First-principles data

At the r²SCAN with the gap of HSE06, with independent particles level, scheelite LuNbO4 (I41/a) shows a largest principal static electronic refractive index n(0) of 2.16 and a single-oscillator energy E0 of 9.4 eV. At the DFT-r2SCAN level, Ba7Cd2Hf4O21Zn4 (#65) shows a ΔHf of -2.78 eV/atom. At the r²SCAN+rVV10 level, the (001) face of arsenopyrite-type AsFeSe (treated as non-magnetic) shows a surface energy γ of 1.28 J/m^2. At the DFT-r2SCAN level, HfTaB2 (Amm2) shows a net magnetization of 0.00 μB/atom. At the DFT-HSE06 level, Al2CaSb2 (#166) shows a computed E_gap of 0.33 eV. According to DFT-HSE06, GaLiMo2O8W (#36) has a mean atomic volume of 10.7 Å3/atom. According to DFT-r2SCAN, the (100) face of GeO4Si (#65) has a surface energy γ of 1.38 J/m^2. At the DFT-r2SCAN level, Al2O4RbTl (#61) (temperature: 400) shows a four-phonon scattering rate of heat-carrying phonons normalized to their total rate at 400 K (Boltzmann equation, r2SCAN functional) of 14.9 % and a mean free path above which phonons carry half of the heat at 400 K (Boltzmann transport, r²SCAN) of 1.1 nm.